formula; symmetry; method; remark; result
Na2Mn2S3; C2/c; r2SCAN and HSE06; -; "high-frequency dielectric constant ε∞ 4.20; vibrational part of the static dielectric constant 3.81; refractive index 2.05; birefringence 0.108; sub-bandgap reflectance 0.118; electronic contribution to the polarizability 18.2 Å³ per formula unit"
TaBaSbO6; P-31c, No. 163; HSE; -; "high-frequency dielectric constant ε∞ 3.37; refractive index 1.83; birefringence 0.197; sub-bandgap reflectance 0.087; electronic contribution to the polarizability 15.0 Å³ per formula unit"
Sn4Mn3CaO12; Im-3, No. 204; r2SCAN+U and HSE06; has imaginary modes; "high-frequency dielectric constant ε∞ 4.06; refractive index 2.01; birefringence 0.000; sub-bandgap reflectance 0.113; electronic contribution to the polarizability 28.7 Å³ per formula unit; frequency of the highest polar LO mode 730 cm-1"
AgLa5S8; I-4, No. 82; HSE; -; "high-frequency dielectric constant ε∞ 6.91; refractive index 2.63; birefringence 0.015; sub-bandgap reflectance 0.201; electronic contribution to the polarizability 52.7 Å³ per formula unit"
RuMgLaSrO6; Pc, No. 7; HSE; -; "high-frequency dielectric constant ε∞ 4.87; refractive index 2.21; birefringence 0.023; sub-bandgap reflectance 0.141; electronic contribution to the polarizability 16.5 Å³ per formula unit"
SrSF; Cmce, No. 64; r²SCAN; -; "high-frequency dielectric constant ε∞ 3.62; vibrational part of the static dielectric constant 4.85; refractive index 1.90; birefringence 0.280; sub-bandgap reflectance 0.097; electronic contribution to the polarizability 6.71 Å³ per formula unit"
MnCa4O5; I4/m, No. 87; HSE; -; "high-frequency dielectric constant ε∞ 3.56; refractive index 1.89; birefringence 0.011; sub-bandgap reflectance 0.094; electronic contribution to the polarizability 14.5 Å³ per formula unit"
Cs2CdFeC6N6; Fm-3m, No. 225; r²SCAN; has imaginary modes; "high-frequency dielectric constant ε∞ 2.81; refractive index 1.68; birefringence 0.000; sub-bandgap reflectance 0.064; electronic contribution to the polarizability 27.6 Å³ per formula unit; frequency of the highest polar LO mode 2142 cm-1"
Zn2(O2)(SeO4)2; P21/c; HSE; -; "high-frequency dielectric constant ε∞ 2.58; refractive index 1.61; birefringence 0.025; sub-bandgap reflectance 0.054; electronic contribution to the polarizability 16.8 Å³ per formula unit"
InAsO4·H2O; P-1, No. 2; HSE; -; "high-frequency dielectric constant ε∞ 2.99; refractive index 1.73; birefringence 0.033; sub-bandgap reflectance 0.072; electronic contribution to the polarizability 9.44 Å³ per formula unit"
Zn2Ag2TeO6; C2/m, No. 12; HSE; -; "high-frequency dielectric constant ε∞ 3.72; refractive index 1.93; birefringence 0.050; sub-bandgap reflectance 0.101; electronic contribution to the polarizability 17.4 Å³ per formula unit"
VCrMnO4; Imma, No. 74; r2SCAN+U and HSE06; has imaginary modes; "high-frequency dielectric constant ε∞ 4.51; refractive index 2.12; birefringence 0.063; sub-bandgap reflectance 0.129; electronic contribution to the polarizability 9.86 Å³ per formula unit; frequency of the highest polar LO mode 699 cm-1"